Calculated properties

| compound | symmetry | theory | result |
|---|---|---|---|
| CoIr2Te3I3 | P42/mmc | DFT-r2SCAN | magnetic moment 0.00 μB/atom |
| hexagonal La2O3 | P-3m1 | r2SCAN, with the LDA for the positron | positron lifetime in the perfect crystal 155 ps |
| YSF | P2_13 | DFT-HSE06 | calculated band gap 5.06 eV |
| Ge3I4Br2 | C2/m | r2SCAN+rVV10 | bulk modulus 17 GPa |